DFT results

Q: What does LAK give for Sr$_{2}$Au$_{3}$AlGe$_{4}$ (P$\bar{4}$m2) (remark: doubtful: it includes the strain energy of another functional's geometry)?
A: The ΔE$_{f}$ is -0.40 eV/atom.